Simulation summary

* [Co(H₂O)₆]³⁺(aq) + F⁻(aq) ⇌ [CoF(H₂O)₅]²⁺(aq) + H₂O: r²SCAN-D4/SMD//B3LYP-D4 with no outer waters (remark: the same calculation in ωB97M-V/SMD missed its lab check; the method's mean absolute error on like measurements is 8.8 log units) log10 of the stability constant at 25 °C 24.1